{"compound": "aluminum on Si sites in the tetragonal MoSi2(110) / N-terminated TiN(111) coincidence interface", "system": "A = 0.71 nm² per solute, coincidence lattice of 4:9 surface meshes, azimuthal rotation 0.1°, TiN strained by 0.9% and 0.6%", "method": "RPBE", "remark": "the same calculation in r2SCAN missed its lab check; an idealized interface, with no sites tried inside the TiN; the fracture surfaces are metastable", "Rice-Wang change in the work of separation per solute atom (negative if embrittling) (solute on the MoSi2 fracture surface) [eV]": 0.24}
{"compound": "θ-CuAl2(001) (Al-terminated)/WC-type TaN(0001) (Ta-terminated) CSL interface with P in place of Cu", "system": "A = 1.08 nm² per solute, coincidence lattice of 3:15 surface meshes, azimuthal rotation 15°, TaN strained by 0.1% and -3.7%", "method": "RPBE", "remark": "the same calculation in r2SCAN missed its lab check; an idealized interface, with no sites tried inside the TaN; the fracture surfaces are metastable; a lower, rearranged form isn't counted; may depend strongly on the coverage; the conductor would break within itself first", "Rice-Wang change in the work of separation per solute atom (negative if embrittling) (solute on the CuAl2 fracture surface) [eV]": -0.77}